Simulation summary

| Compound | Symmetry | Case | Functional | Remark | Result |
|---|---|---|---|---|---|
| monoclinic ZrO2 | P21/c | C on O's site next to Hf on Zr's site, charge +1, spin 1/2, on the O site with 3 Zr at a mean 2.09 Å, about C1 symmetry, nucleus: C with 1 O at 1.44 Å, 1 Zr at 2.15 Å and 1 Hf at 2.22 Å, part of the defect and with the most spin | DFT-HSE06 | - | A(¹³C) principal value (smallest in magnitude) 16.8 MHz; ¹³C hyperfine principal value A$_2$ (intermediate in magnitude) 24.3 MHz; largest-magnitude principal value of the ¹³C hyperfine tensor 208 MHz; core contribution to A$_{iso}$(¹³C) -71.4 MHz |
| Ga-Zn-O in the amorphous phase (Ga:Zn at. ratio 1:2) | - | Zn atom (bonded to 4 O; 2.66 Å from the defect) at interstitial H (charge -1; as a hydroxyl; nearest metals Ga at 2.5 Å, Zn at 2.6 Å, Zn at 2.7 Å, Zn at 2.8 Å and Ga at 2.8 Å) | HSE06 on r²SCAN geometries | such values missed their lab check; a learned potential made the glass; metals trap two of the electrons, and in HSE06 such forms are almost never as stable as charge +1 | C_Q(⁶⁷Zn) 16.3 MHz |